compound; space group; functional; remark; highest zone-center phonon frequency [cm⁻¹]
ordered Hf0.5Zr0.5O2; C2/m; SevenNet-0 (machine-learned potential); without LO-TO splitting; 740